Computed values

| Crystal | Space group | System | Theory | Remark | Result |
|---|---|---|---|---|---|
| Mg₃Ag₂P₂S | P4/mmm | under an applied pressure of 12 GPa | DFT (r2SCAN) | - | density of states within about 0.2 eV of the Fermi level 0.381 states/eV per atom |
| YZr4TiGe4 | P4/m | - | LDA (VWN) | - | density of states within about 0.2 eV of the Fermi level 0.954 states/eV per atom |
| PbSi₂C₂ | R3m | - | r2SCAN+rVV10 | - | density of states within about 0.2 eV of the Fermi level 0.180 states/eV per atom |
| Hf₂Pt₃Ru₃ | Pmmm | - | MS0 | - | density of states within about 0.2 eV of the Fermi level 0.750 states/eV per atom |
| HfTiP | P6̄2m | - | PBEsol+SOC | - | density of states within about 0.2 eV of the Fermi level 0.893 states/eV per atom |
| Mn₄RhPt | F4̄3m | - | PBEsol+SOC | not the ground state | density of states within about 0.2 eV of the Fermi level 1.528 states/eV per atom; largest spin moment on one atom 1.047 μB; largest orbital moment on one atom, in size 0.028 μB |
| Au₄Ag₂Cd₃ | C2/m | (010) biaxial strain, ε∥ = -2.4%, ε⊥ = 0 | DFT (r2SCAN) | - | density of states within about 0.2 eV of the Fermi level 0.281 states/eV per atom; energy relative to the unstrained cell 18.77 meV/atom; mean in-plane stress, positive in tension -7.196 GPa |
| TaTiPt2 | P4/mmm | on the lattice of TaTiRu2 | DFT (LDA) | - | density of states within about 0.2 eV of the Fermi level 1.268 states/eV per atom; mean Fermi velocity 4.325 10⁵ m/s |
| Cu₂TeS | Cmc2₁ | - | DFT-PBEsol | - | density of states within about 0.2 eV of the Fermi level 0.246 states/eV per atom; shear modulus (Hill average) 14.79 GPa; Young's modulus (Hill average) 40.93 GPa; Poisson's ratio (Hill average) 0.384; longitudinal speed of sound in a polycrystal 3.603 km/s; transverse speed of sound in a polycrystal 1.564 km/s |
| NbWCoCu | Pmm2 | - | HSEsol | - | density of states within about 0.2 eV of the Fermi level 0.482 states/eV per atom; mean Fermi velocity 5.044 10⁵ m/s |
| WPd₇ | I4/mmm | under an applied pressure of 1.5 GPa | TM | - | density of states within about 0.2 eV of the Fermi level 0.739 states/eV per atom |
| Ru2Mo2Si3Ge | P4mm | on the lattice of Co2Mo2Si3Ge | hybrid DFT (HSE06) | doubtful | density of states within about 0.2 eV of the Fermi level 0.566 states/eV per atom |
| YScGa₆ | P4/mmm | - | DFT (LDA) | - | density of states within about 0.2 eV of the Fermi level 0.384 states/eV per atom |
| fluorite-type NpH₂ | - | (001) biaxial strain, ε = +0.8% | DFT (r2SCAN) | not the ground state | density of states within about 0.2 eV of the Fermi level 0.897 states/eV per atom; mean Fermi velocity 1.734 10⁵ m/s; spin polarisation near the Fermi level 65.21 %; largest spin moment on one atom 3.553 μB |
| Ti2SiGe | C2/m | -0.5% biaxial strain in the (100) plane | WC | - | density of states within about 0.2 eV of the Fermi level 0.561 states/eV per atom |
| MgHf₃C | Pm3̄m | - | DFT (r2SCAN) | - | density of states within about 0.2 eV of the Fermi level 0.405 states/eV per atom |
| UCuP₂ | I4/mmm | - | DFT (LDA) | - | density of states within about 0.2 eV of the Fermi level 1.383 states/eV per atom; spin polarisation near the Fermi level 53.08 %; largest spin moment on one atom 1.145 μB |
| NbCo₄Ti₅ | P4/mmm | under an applied pressure of 3 GPa | DFT-PBEsol | - | density of states within about 0.2 eV of the Fermi level 1.086 states/eV per atom; spin polarisation near the Fermi level 3.27 %; largest spin moment on one atom 0.174 μB |
| Nb₃TaMo₄ | P4/mmm | - | rSCAN | - | density of states within about 0.2 eV of the Fermi level 0.624 states/eV per atom |
| tetragonal MoB | - | -1.5% axial strain in the [001] direction | hybrid DFT (HSE06) | - | density of states within about 0.2 eV of the Fermi level 0.274 states/eV per atom; energy relative to the unstrained cell 3.821 meV/atom; uniaxial stress, positive in tension -7.949 GPa |
| InAs | P6̄m2 | - | DFT-PBEsol | - | density of states within about 0.2 eV of the Fermi level 0.527 states/eV per atom |
| Mg5Zn | Amm2 | +2% biaxial strain in the (100) plane | DFT (r2SCAN) | - | density of states within about 0.2 eV of the Fermi level 0.322 states/eV per atom; energy relative to the unstrained cell 5.097 meV/atom; mean in-plane stress, positive in tension 1.801 GPa |
| Ti₂Rh₄Ni₂B | I4/mmm | - | DFT (r2SCAN) | - | density of states within about 0.2 eV of the Fermi level 0.638 states/eV per atom; shear modulus (Hill average) 92.53 GPa; Young's modulus (Hill average) 245.6 GPa; elastic constant C11 393.4 GPa; elastic constant C12 153.2 GPa; elastic constant C13 177.0 GPa |
| WIr₄Ag₃ | I4/mmm | - | TM | - | density of states within about 0.2 eV of the Fermi level 0.935 states/eV per atom |
| IrGe | P2₁3 | - | rev-vdW-DF2 | - | density of states within about 0.2 eV of the Fermi level 0.185 states/eV per atom |
| FePb | P6/mmm | uud state | optPBE-vdW | - | density of states within about 0.2 eV of the Fermi level 1.224 states/eV per atom; spin polarisation near the Fermi level 7.97 %; largest spin moment on one atom 2.238 μB; energy relative to the parallel start 188.5 meV per Fe atom |
| HfTiS3Se | Pm | - | DFT (LDA) | - | density of states within about 0.2 eV of the Fermi level 0.085 states/eV per atom |
| Ni₂AuIn₄ | R3̄m | - | hybrid DFT (HSE06) | - | density of states within about 0.2 eV of the Fermi level 0.358 states/eV per atom |
| Cu₂SnSe₂Te | Imm2 | - | OFR2 | - | density of states within about 0.2 eV of the Fermi level 0.067 states/eV per atom |
| TiTaIrNi₅ | Pmm2 | (010) biaxial strain, ε = -1% | DFT (LDA) | doubtful: the average over energy may be far from the value at the Fermi level itself, and can even change the other way | density of states within about 0.2 eV of the Fermi level 0.376 states/eV per atom |
| rhombohedral LaCuO₃ | - | -1% axial strain in the [0001] direction | DFT-PBEsol | - | density of states within about 0.2 eV of the Fermi level 0.270 states/eV per atom; energy relative to the unstrained cell 0.773 meV/atom; uniaxial stress, positive in tension -1.985 GPa |
| CuCoPtPd | Pmmm | - | DFT-PBEsol | - | density of states within about 0.2 eV of the Fermi level 1.347 states/eV per atom; spin polarisation near the Fermi level -71.91 %; largest spin moment on one atom 1.965 μB; magnetocrystalline anisotropy (positive for an easy axis) -0.731 meV/atom; magnetocrystalline anisotropy per volume (positive for an easy axis) -8.982 MJ/m³; orbital moment of the most magnetic element 0.113 μB |